{"compound": "ZrO2 on Al2O3 (both amorphous)", "system": "O atom (bonded to 4 Zr at 2.19 to 2.36 Å; 4.5 Å from the defect's centre; 5.4 Å into the amorphous ZrO2 from the other interface) at an O vacancy (charge +2; 5.6 Å into the amorphous ZrO2 from the interface) in a stack", "method": "r2SCAN ΔSCF on HSE06 geometries", "remark": "atoms' shifts narrowly missed their lab check; one small model of the interface; includes a wider rearrangement of the stack", "XPS binding-energy shift of O 1s from the same atom's defect-free value [eV]": 0.28}
{"compound": "non-crystalline In–Ga–Zn oxide with [In]:[Ga]:[Zn] = 2:3:1", "system": "O atom (neighbours Ga at 1.87 Å (which has 4 O), Zn at 2.03 Å (4 O), In at 2.19 Å (4 O); 2.61 Å from the defect) at interstitial H (charge -1; as H on metal; nearest metals Ga at 1.6 Å, In at 1.9 Å, Ga at 2.9 Å, In at 3.3 Å and Ga at 3.4 Å)", "method": "HSE06 ΔSCF on r2SCAN geometries", "remark": "not checked against measurements; a learned potential made the glass; usually not the lowest form at this charge; includes a lasting rearrangement of the glass; without the cell's charged background, about 0.2 eV higher per unit of positive charge", "ΔEB(O 1s) with respect to the pristine-film O average [eV]": -0.46}
{"compound": "amorphous Ga-Zn mixed oxide with a molar Ga-to-Zn ratio of 1:2", "system": "O atom (of a hydroxyl; neighbours Ga at 1.92 Å (which has 4 O), Zn at 2.03 Å (4 O), Zn at 2.25 Å (5 O); H at 0.982 Å; 0.98 Å from the defect) at an O vacancy holding two H (charge +2; as one H on metal and a hydroxyl; the missing O was bonded to 4 Zn; nearest metals Zn at 1.8 Å, Zn at 1.9 Å, Zn at 2.1 Å, Zn at 2.4 Å and Zn at 3.4 Å)", "method": "LAK ΔSCF on r2SCAN geometries", "remark": "a learned potential made the glass; without the cell's charged background, about 0.2 eV higher per unit of positive charge", "ΔEB(O 1s) with respect to the pristine-film O average [eV]": 1.35}
{"compound": "HfO2/SiO2 on Si(001)", "system": "O atom (bonded to 4 Hf at 2.06 to 2.56 Å; 1.1 Å from the defect's centre; 1.9 Å into the amorphous HfO2 from the SiO2/HfO2 interface nearest the channel's upper face) at an O vacancy (charge +2; 1.6 Å into the amorphous HfO2 from the SiO2/HfO2 interface nearest the channel's upper face) in a stack", "method": "HSE06 ΔSCF", "remark": "atoms' shifts narrowly missed their lab check; one small model of the interface; includes a wider rearrangement of the stack; atoms move off their sites; the defect has rebonded away from its first site; a final state kept from drawing electrons into an empty level; includes this model's interface dipole", "shift in the oxygen 1s binding energy from its average in the interior of the amorphous SiO2 on the channel's upper face in the structure without the defect [eV]": -0.94}
{"compound": "Hf0.5Zr0.5O2/SiO2 on Si(001)", "system": "O atom (bonded to 1 Si at 1.59 Å and 1 Zr at 1.98 Å with an angle of 170°; 2.4 Å from the defect's centre; 0.1 Å into the amorphous SiO2 from the SiO2/Hf0.5Zr0.5O2 interface nearest the channel's lower face) at interstitial H (charge -1; 1.6 Å into the amorphous Hf0.5Zr0.5O2 from the SiO2/Hf0.5Zr0.5O2 interface nearest the channel's lower face) in a stack", "method": "r2SCAN ΔSCF on HSE06 geometries", "remark": "atoms' shifts narrowly missed their lab check; one small model of the interface; includes a wider rearrangement of the stack", "XPS binding-energy shift of O 1s from the same atom's defect-free value [eV]": -0.31}
{"compound": "bixbyite (Ia-3) Y2O3 with a hydroxylated (111) face carrying bridging OH at an areal density of 3.1 nm⁻²", "system": "O atom (in C5H7O2; bonded to C, and to 2 Y of the surface) of reacted acetylacetone (enol) (split into C5H7O2 (on Y) and H (on O)), at a coverage of 0.52/nm²", "method": "HSE06 ΔSCF on r2SCAN+rVV10 geometries", "remark": "not checked against measurements; other products may be lower", "O 1s binding energy shift relative to O bonded to C in gas-phase acetylacetone [eV]": -1.51}
{"compound": "ZB indium phosphide", "system": "O atom occupying a P lattice site complexed with a Sn atom occupying an In lattice site (O_P–Sn_In), charge 0, atom: O with 3 In at 2.17 Å, part of the defect", "method": "HSE06 ΔSCF on r2SCAN geometries", "remark": "such values missed their lab check; one k-point can split like atoms by about 0.3 eV", "O 1s core-level shift with respect to O_P in the +1 charge state [eV]": -1.12}
{"compound": "amorphous Al2O3 on β-Ga2O3(-201)", "system": "O atom (bonded to 3 Ga at 1.83 to 1.93 Å; 5.0 Å from the defect's centre; 5.7 Å into the β-Ga2O3 from the interface) at an O vacancy with added 2 H (charge +2; 2.4 Å into the β-Ga2O3 from the interface) in a stack", "method": "PBEsol ΔSCF on HSE06 geometries", "remark": "atoms' shifts narrowly missed their lab check; one small model of the interface; the glass has partly ordered", "XPS binding-energy shift of O 1s from the same atom's defect-free value [eV]": 0.43, "O 1s binding-energy shift excluding final-state screening, vs. the same atom with no defect [eV]": 0.44, "contribution of final-state screening to the oxygen 1s XPS shift compared with the same atom without the defect [eV]": -0.01}